Relaxed structures from a DFT study of the reaction Si3H8* → SiH3SiH2* + SiH3* on Ni/Si-terminated NiSi(111) precovered with 2.6 PF3 per nm²

They can include metastable forms and reference structures, such as a clean host or a free molecule. Learned potentials proposed many of the starting structures, and made any amorphous part.

A slab (F9Ni42P3Si48), relaxed in rev-vdW-DF2 with the first 51 atoms held:
102
Lattice="12.2077 0 0 -3.6401 9.4845 0 0 0 27.5" pbc="T T F"
Si 10.925 0.632 6
Si 5.643 3.794 6
Si 0.36 6.955 6
Ni 10.224 2.833 6.214
Ni 4.942 5.995 6.214
Ni -0.341 9.156 6.214
Si 5.426 0.475 6.349
Si 0.144 3.637 6.349
Si 7.069 6.798 6.349
Si 1.746 1.488 6.425
Si 8.671 4.65 6.425
Si 3.389 7.811 6.425
Ni 3.874 2.291 6.56
Ni -1.409 5.453 6.56
Ni 5.516 8.614 6.56
Si 8.455 1.331 6.774
Si 3.172 4.492 6.774
Si -2.11 7.654 6.774
Ni 6.365 2.25 7.511
Ni 1.083 5.412 7.511
Ni 8.008 8.573 7.511
Ni -0.119 1.743 7.78
Ni 6.806 4.905 7.78
Ni 1.523 8.066 7.78
Si 9.998 2.662 8.517
Si 4.716 5.824 8.517
Si -0.567 8.985 8.517
Ni 2.372 1.702 8.731
Ni 9.297 4.863 8.731
Ni 4.015 8.025 8.731
Si 6.102 0.357 8.942
Si 4.499 2.505 8.866
Si 0.82 3.518 8.942
Si -0.783 5.667 8.866
Si 7.745 6.68 8.942
Si 6.142 8.828 8.866
Ni 8.229 1.16 9.077
Ni 2.947 4.321 9.077
Ni -2.336 7.483 9.077
Si 0.603 0.2 9.291
Si 7.528 3.361 9.291
Si 2.246 6.522 9.291
Ni 10.721 1.119 10.028
Ni 5.438 4.28 10.028
Ni 0.156 7.441 10.028
Ni 4.236 0.612 10.296
Ni -1.046 3.773 10.296
Ni 5.879 6.934 10.296
Si 2.147 1.531 11.033
Si 9.072 4.692 11.033
Si 3.789 7.854 11.033
Ni 1.445 3.713 11.212
Ni 8.362 6.884 11.228
Ni 6.707 0.566 11.254
Si 8.854 1.328 11.394
Si 5.15 2.381 11.443
Si 3.572 4.513 11.401
Si -1.703 7.642 11.408
Si 6.825 8.697 11.475
Ni 0.393 0.01 11.583
Ni 7.297 3.155 11.555
Si -0.089 5.496 11.584
Ni 2.019 6.319 11.598
Si -0.322 2.223 11.776
Si 6.625 5.382 11.846
Si 1.33 8.542 11.769
Ni 9.756 3.114 12.485
Ni -0.798 9.454 12.525
Ni 4.518 6.294 12.559
Ni 3.266 2.609 12.832
Ni 4.929 8.961 12.837
Ni -1.965 5.735 12.885
Ni 5.711 2.483 13.648
Si 1.23 3.43 13.582
Si 8.256 6.652 13.61
Si 6.531 0.279 13.659
Ni 7.441 8.879 13.714
Si 7.854 3.142 13.875
Si 2.606 6.443 13.905
Ni 1.123 8.209 13.95
Si 1.032 0.147 14.032
Ni -0.51 1.869 13.962
Si 4.167 4.383 13.966
Si -1.111 7.586 13.954
Si 9.509 1.241 14.059
Ni 0.405 5.678 14.076
Si 5.875 7.337 14.146
Si 4.106 0.933 14.241
Ni 6.406 5.054 14.18
Si -1.24 3.998 14.279
P 2.397 0.776 16.077
P 0.437 5.639 16.207
P 6.455 5.059 16.285
F 2.799 2.192 16.696
F 1.063 0.673 16.977
F 6.566 3.679 17.038
F 0.819 4.306 16.956
F 7.64 5.809 17.006
F -0.865 6.007 17.021
F 1.438 6.594 16.97
F -0.434 9.245 16.999
F 5.262 5.665 17.124
